Simulation summary

Q: What does DFT (PBEsol) give for FeOsP2 (space group No. 26)?
A: The transverse wave speed cT in a polycrystalline solid is 3.488 km s⁻¹ and the θD^el is 502.3 K.

Task: estimate the DFT (PBEsol) result for Ag2HgSiS3Se (space group Cm).
Answer: transverse wave speed cT in a polycrystalline solid 1.707 km s⁻¹ and θD^el 203.1 K

Task: estimate the MACE-MPA-0 (machine-learned potential) result for YLu3S3O4 (space group Amm2).
Answer: transverse wave speed cT in a polycrystalline solid 2.296 km s⁻¹ and θD^el 301.9 K

Task: estimate the SevenNet-0 (machine-learned potential) result for Ba3Mg3CdAu4 (space group Cm).
Answer: transverse wave speed cT in a polycrystalline solid 1.275 km s⁻¹ and θD^el 140.3 K

Q: What does PET-MAD-S 1.6 (machine-learned potential) give for BeCuSeTe (space group Cc)?
A: The transverse wave speed cT in a polycrystalline solid is 1.780 km s⁻¹ and the θD^el is 216.0 K.

Q: What does SevenNet-0 (machine-learned potential) give for PbSn3La4O4 (space group No. 107)?
A: The transverse wave speed cT in a polycrystalline solid is 1.493 km s⁻¹ and the θD^el is 173.7 K.

Task: estimate the PET-OMAD-S (machine-learned potential) result for Y5Sc3As7P (space group R3m).
Answer: transverse wave speed cT in a polycrystalline solid 3.125 km s⁻¹ and θD^el 367.8 K

Task: estimate the DFT (PBEsol) result for ordered In0.5Al0.5Se (space group No. 2).
Answer: transverse wave speed cT in a polycrystalline solid 1.612 km s⁻¹ and θD^el 180.4 K

Q: What does PET-OMat-S (machine-learned potential) give for Mg7HgS2Te6 (space group Pm)?
A: The transverse wave speed cT in a polycrystalline solid is 1.799 km s⁻¹ and the θD^el is 190.2 K.

Task: estimate the DFT (PBEsol) result for Fe3RhCo2 (space group P4/mmm).
Answer: transverse wave speed cT in a polycrystalline solid 3.116 km s⁻¹ and θD^el 458.2 K

Task: estimate the r2SCAN meta-GGA result for Mg3Cd3SSe5 (space group Cm).
Answer: transverse wave speed cT in a polycrystalline solid 1.958 km s⁻¹ and θD^el 219.0 K

Task: estimate the DFT (PBEsol) result for Al2AgNi3Ti6 (space group No. 107).
Answer: transverse wave speed cT in a polycrystalline solid 2.732 km s⁻¹ and θD^el 375.2 K

Q: What does PET-OMAD-S (machine-learned potential) give for ordered Hg0.2Zn0.7Cd0.1S0.4Se0.6 (space group No. 8)?
A: The transverse wave speed cT in a polycrystalline solid is 2.026 km s⁻¹ and the θD^el is 238.5 K.

Task: estimate the MACE-MPA-0 (machine-learned potential) result for Zn2BaSiGeO7 (space group No. 11).
Answer: transverse wave speed cT in a polycrystalline solid 2.498 km s⁻¹ and θD^el 337.8 K

Task: estimate the DFT (PBEsol) result for Sn2HfSiO8 (space group No. 71).
Answer: transverse wave speed cT in a polycrystalline solid 3.620 km s⁻¹ and θD^el 538.8 K

Q: What does PET-OMAD-S (machine-learned potential) give for ordered HgAl0.5Ga1.5Se2Te2 (space group No. 5)?
A: The transverse wave speed cT in a polycrystalline solid is 1.706 km s⁻¹ and the θD^el is 185.2 K.

Q: What does MACE-MPA-0 (machine-learned potential) give for ordered Hf2.5Zr0.5O (space group No. 5)?
A: The transverse wave speed cT in a polycrystalline solid is 2.256 km s⁻¹ and the θD^el is 291.5 K.

Q: What does DFT (PBEsol) give for BiCa2F (space group No. 14)?
A: The transverse wave speed cT in a polycrystalline solid is 2.123 km s⁻¹ and the θD^el is 238.5 K.

Q: What does r2SCAN meta-GGA give for ordered Al1.5Ga0.5S2Se (space group No. 8)?
A: The transverse wave speed cT in a polycrystalline solid is 2.767 km s⁻¹ and the θD^el is 313.5 K.

Task: estimate the MACE-MPA-0 (machine-learned potential) result for Cu4CrFeSi2Se8 (space group Amm2).
Answer: transverse wave speed cT in a polycrystalline solid 1.959 km s⁻¹ and θD^el 234.9 K

Q: What does Stillinger-Weber (force field) give for ordered ZnTe0.25S0.25Se0.5 (space group No. 6)?
A: The transverse wave speed cT in a polycrystalline solid is 2.595 km s⁻¹ and the θD^el is 301.4 K.

Task: estimate the MACE-MPA-0 (machine-learned potential) result for Bi2GaZr3Ta2Hf (space group No. 38).
Answer: transverse wave speed cT in a polycrystalline solid 2.084 km s⁻¹ and θD^el 250.2 K

Task: estimate the DFT (PBEsol) result for NiCo2Fe2 (space group No. 107).
Answer: transverse wave speed cT in a polycrystalline solid 3.108 km s⁻¹ and θD^el 470.2 K

Task: estimate the DFT (PBEsol) result for FeBa3Sb2O6 (space group No. 164) (remark: not the ground state).
Answer: transverse wave speed cT in a polycrystalline solid 2.350 km s⁻¹ and θD^el 307.0 K

Task: estimate the PET-OMAD-S (machine-learned potential) result for ordered Hf2.5Ti1.5CN2 (space group No. 1).
Answer: transverse wave speed cT in a polycrystalline solid 3.387 km s⁻¹ and θD^el 483.9 K

Task: estimate the r2SCAN meta-GGA result for AlCo4Ti5 (space group No. 123) (remark: doubtful: it relaxed to a cell whose proportions differ from the given one's by over 8%).
Answer: transverse wave speed cT in a polycrystalline solid 3.663 km s⁻¹ and θD^el 504.8 K

Q: What does PET-OMat-S (machine-learned potential) give for PdRuCrNb5 (space group No. 25)?
A: The transverse wave speed cT in a polycrystalline solid is 3.075 km s⁻¹ and the θD^el is 401.1 K.

Q: What does PET-OMAD-S (machine-learned potential) give for Ta3NbW8 (space group Cm)?
A: The transverse wave speed cT in a polycrystalline solid is 2.276 km s⁻¹ and the θD^el is 300.0 K.

Q: What does DFT (PBEsol) give for CsAuSe2S (space group C2/c)?
A: The transverse wave speed cT in a polycrystalline solid is 1.006 km s⁻¹ and the θD^el is 108.4 K.

Q: What does MACE-MPA-0 (machine-learned potential) give for Sc6ZnCd4Si (space group Amm2)?
A: The transverse wave speed cT in a polycrystalline solid is 2.281 km s⁻¹ and the θD^el is 275.8 K.

Task: estimate the DFT (PBEsol) result for In6AuCuPt4La6 (space group No. 189).
Answer: transverse wave speed cT in a polycrystalline solid 1.877 km s⁻¹ and θD^el 219.5 K

Task: estimate the PET-OMat-S (machine-learned potential) result for Mg3CdHf4Bi4 (space group Amm2).
Answer: transverse wave speed cT in a polycrystalline solid 1.554 km s⁻¹ and θD^el 177.3 K